| compound | system | theory | remark | bond length averaged over the stretching bonds [Å] | axial component of the bond's Cartesian interatomic force constant [eV/Å²] | length of the H···Cl hydrogen bond [Å] |
|---|---|---|---|---|---|---|
| α-cristobalite SiO2(101) with 4.9 single silanols per nm² | band of the O-H stretch of weakly hydrogen-bonded OH bonded to Si (the lower in wavenumber of 2 such; one mode per cell) at the reacting site after the step O-MoOCl3* + H2O → O-MoOCl2(OH)* + HCl (earlier: MoOCl4 binds at O-H and loses Cl as HCl), 1.6 nm² cell | r²SCAN+rVV10 | the product may have lower forms | 0.969 | 46.1 | 2.36 |